DFT results

Calculations on the point defect V_Fe⁰ (site 1 of 5) in orthorhombic Fe7NiB4 (space group Amm2) (36-atom supercell, referenced to the pure elements) with r2SCAN+rVV10 (remark: doubtful: it includes the strain energy of another functional's geometry) yield a formation energy of 2.1 eV.